When an In atom (bonded to 5 O; 3.66 Å from the defect) at interstitial H (charge -1; as H on metal; nearest metals Zn at 1.7 Å, In at 2.0 Å, Zn at 2.1 Å, Ga at 2.7 Å and Ga at 3.4 Å) in amorphous InGaZnO4 (cooled at 270 K/ps) is calculated with DFT (r2SCAN) (remark: not checked against measurements; a learned potential made the glass; usually not the lowest form at this charge; without the cell's charged background, about 0.2 eV higher per unit of positive charge; with the core hole its sign may differ), the initial-state ΔBE(In 1s) vs. the In mean in the defect-free film is 0.08 eV and the In 1s BE shift (initial state only, same atom, defective minus pristine) is 0.03 eV.

We ran r2SCAN-D4//ωB97X-D3(BJ) on the dissociation of gaseous Al(SH)<sub>2</sub> into Al(SH) and SH (remark: not checked against measurements) and found that its BDE at 0 K is 2.57 eV.

When the cleavage of the Ta–O bond by aqueous HF<sub>2</sub>⁻ in the TaO(OH)<sub>2</sub>-OTaO(OH)<sub>2</sub> cluster model of Ta<sub>2</sub>O<sub>5</sub> (1 M etchant, 3 more waters treated explicitly, bond from the metal to the incoming group forms first) is calculated with ωB97M-V/SMD//B3LYP-D4 (remark: this method missed its lab check; includes the metal's uptake of water; the metal may hold too few waters; forms with a further bridge, which can be much lower, were left out), the free energy of the pre-reaction complex with respect to the isolated reactants at 25 °C is -49.2 kJ/mol, the activation free energy ΔG‡ from the isolated reactants to TS1 at 25 °C (H transfer with formation of the Ta-F bond) is -27.1 kJ/mol, the Gibbs energy change at 25 °C from the separated reactants to the first intermediate (bond uncleaved, metal bearing a new group other than water) is -100.2 kJ/mol, the ΔG‡ of TS2 (Ta–F bond making with H transfer, 25 °C) measured from the separated reactants is -84.1 kJ/mol, the relative Gibbs energy ΔG of INT2 (bond uncleaved, incoming non-water group bound to the metal, 25 °C, separated reactants as zero) is -162.6 kJ/mol and the G<sub>rel</sub> of the 3rd TS (2 H transfers, T = 25 °C, separated reactants as reference) is -101.6 kJ/mol.

When gaseous SiCl3(OAc) (name: (acetato)trichlorosilane) is calculated with ωB97M-V//ωB97X-D3(BJ), the change in cation energy upon geometry optimization from the neutral structure is -0.68 eV.

We ran PBE0-D3(BJ)//ωB97X-D3(BJ) on gaseous AsO2Cl (name: chlorodioxoarsenic) (remark: not checked against measurements) and found that its ionisation energy (vertical) is 11.89 eV, its adiabatic ionization energy is 11.43 eV, its vertical electron affinity (VEA) is 1.42 eV, its electron affinity (adiabatic) is 3.05 eV and its VDE of the anion is 4.09 eV.

We ran rev-vdW-DF2 on CH<sub>3</sub>C(C)CHC(CH<sub>2</sub>)CH<sub>2</sub>* + O* → CH<sub>3</sub>C(C)CC(CH<sub>2</sub>)CH<sub>2</sub>* + OH* on Ru(10-15) (remark: not checked against measurements) and found that its ΔE<sub>r</sub> (each adsorbed species calculated separately) is 0.45 eV.

When CH<sub>3</sub>C(O)OOH + SiH<sub>2</sub>(OH)(SiH<sub>3</sub>) → CH<sub>3</sub>COOH + SiH<sub>2</sub>(OH)(OSiH<sub>3</sub>) (in water) (non-ionized species at 1 mol·L⁻¹ in pure water, solvent not modeled explicitly) is calculated with ωB97M-V/C-PCM//B3LYP-D4 (remark: checked against only a few measurements), the Gibbs free energy of reaction at 25 °C is -540.6 kJ/mol.

We ran transition-state theory on optB88-vdW//r2SCAN+rVV10 on the reaction [C6H6N]* + MoO2Br2 → Br* + [C6H6N]MoO2Br at a full inhibitor layer of aniline (bound by aniline + OH* → C6H6N* + H2O; 4.5 per nm²) on amorphous Al2O3 with 7.2 OH per nm² (1.11 nm² cell, gas at 10 Pa) (remark: not checked against measurements; from a constrained structure, not a true saddle; one patch of a glass that a learned potential made; the slab has a lower form; the top may be a constrained point on the way into the layer; with estimated vibrations) and found that its Arrhenius activation energy referenced to the adsorbed state at 400 °C is 1.64 eV, its common logarithm of the forward reaction rate coefficient (per second, from the adsorbed state) at 400 °C is -0.1 and its base-10 logarithm of the reactive sticking coefficient, 400 °C is -15.2.

When an N atom (bonded to 3 Si at 1.71 to 1.77 Å; 1.7 Å from the defect's centre; 5.0 Å into the amorphous Si3N4 from the interface) at a Si dangling bond (backed by three N) (charge +1; 6.4 Å into the amorphous Si3N4 from the interface) in a stack of SiO<sub>2</sub>/Si<sub>3</sub>N<sub>4</sub> interface is calculated with HSE06 ΔSCF (remark: atoms' shifts narrowly missed their lab check; one small model of the interface), the N 1s binding energy shift relative to the average inside the defect-free amorphous Si<sub>3</sub>N<sub>4</sub> is 1.11 eV.

When CH3NH2 adsorbed on Hf/N-terminated HfN(100) is calculated with r2SCAN+rVV10//rev-vdW-DF2 (remark: the same calculation in rev-vdW-DF2 missed its lab check on binding energies; the program warned about an electronic state), the ΔG<sub>ads</sub> (harmonic approximation, 200 °C, 10 Pa) is -0.11 eV, the ΔG<sub>ads</sub> (harmonic approximation, 300 °C, 10 Pa) is 0.13 eV and the ΔG<sub>ads</sub> (harmonic approximation, 400 °C, 10 Pa) is 0.37 eV.

When InP (F-43m) with C on 3.7% of the P sites (7.3×10²⁰ cm⁻³) (periodic array of neutral dopants, at the undoped r2SCAN+rVV10 lattice, no spin-orbit coupling) is calculated with HSE06 on r2SCAN geometries (remark: not checked against measurements), the VBM energy of the doped crystal relative to the pristine VBM, after alignment at the host cores is 0.076 eV, the retained spectral weight at the valence band maximum (VBM) is 99 %, the C contribution to the valence band maximum is 3.1 %, the E<sub>C</sub>(doped) − E<sub>C</sub>(undoped) with the host cores aligned is -0.086 eV, the retained spectral weight at the conduction band minimum (CBM) is 94 % and the proportion of the CBM wavefunction residing on C is 3.6 %.

We ran r2SCAN+rVV10 on a substrate-free HfO<sub>2</sub> film 5 cation layers thick, cut parallel to the (-111) plane of the monoclinic P21/c crystal (-1.5% equibiaxial strain, adsorbate-free) (remark: this method missed its lab check) and found that its interlayer relaxation between cation layers 1 and 2 relative to the bulk (numbered from the surface, averaged over both faces) is 0.5 % and its interlayer relaxation between cation layers 2 and 3 relative to the bulk (numbered from the surface, averaged over both faces) is 0.2 %.